According to PBEsol, ZnGeAsP (space group I212121) (remark: doubtful: it includes the strain energy of another functional's geometry) has a ZnGeAs2–ZnGeP2 mixing energy (I-42d endmembers as reference) of 7.268 meV atom⁻¹.